Calculated properties

[PET-MAD-S 1.6 (machine-learned potential)] Cd4ZnSeTe4 (I-4m2): Hill shear modulus = 15.22 GPa, VRH Young's modulus = 40.64 GPa, C11 = 65.13 GPa, C12 = 22.43 GPa, C13 = 35.06 GPa, C33 = 54.94 GPa
[PET-OMat-S (machine-learned potential)] ZnCoMn2 (P4mm): Hill shear modulus = 66.78 GPa, VRH Young's modulus = 161.8 GPa, C11 = 145.1 GPa, C12 = 72.84 GPa, C13 = 74.43 GPa, C33 = 113.6 GPa
[SevenNet-l3i5 (machine-learned potential)] Ga3InFe2Mn2 (Fmmm) (remark: not the ground state): Hill shear modulus = 38.27 GPa, VRH Young's modulus = 100.7 GPa, max. Γ phonon freq. (computed cell) = 282.6 1/cm, polycrystalline Poisson's ratio ν (Hill average) = 0.316, isotropic aggregate VP = 4.216 km/s, aggregate shear-wave velocity VS = 2.185 km/s
[SevenNet-0 (machine-learned potential)] RbLiO2 (P63/mmc): Hill shear modulus = 25.42 GPa, VRH Young's modulus = 66.53 GPa, C11 = 89.94 GPa, C12 = 41.96 GPa, C13 = 30.81 GPa, C33 = 140.2 GPa
[DFT (PBEsol)] Na8SeO3 (Pm-3m): Hill shear modulus = 20.68 GPa, VRH Young's modulus = 52.55 GPa, max. Γ phonon freq. (computed cell) = 325.1 1/cm, polycrystalline Poisson's ratio ν (Hill average) = 0.270, isotropic aggregate VP = 5.087 km/s, aggregate shear-wave velocity VS = 2.854 km/s
[MACE-MPA-0 (machine-learned potential)] HfCa6S8 (Fm-3m): Hill shear modulus = 32.96 GPa, VRH Young's modulus = 81.26 GPa, C11 = 105.2 GPa, C12 = 23.42 GPa, C44 = 28.52 GPa, polycrystalline Poisson's ratio ν (Hill average) = 0.233
[HSE06 hybrid DFT] Ag2Hf (P4/nmm): Hill shear modulus = 40.92 GPa, VRH Young's modulus = 107.8 GPa, C11 = 155.2 GPa, C12 = 58.84 GPa, C13 = 86.02 GPa, C33 = 114.4 GPa
[DFT (PBEsol)] AuLiTe (P63mc): Hill shear modulus = 13.48 GPa, VRH Young's modulus = 37.58 GPa, C11 = 84.06 GPa, C12 = 62.63 GPa, C13 = 36.75 GPa, C33 = 90.98 GPa